Computed values

The (100) surface of SnSiO4 [P21] (4.6 Å film) was studied in PBE, where its computed bandgap energy equals 2.73 eV.
the (110) TiIrSi2 surface [Pmc2_1, #26] (8.9 Å thick film) was studied in PBE, where its computed bandgap energy equals 0.00 eV.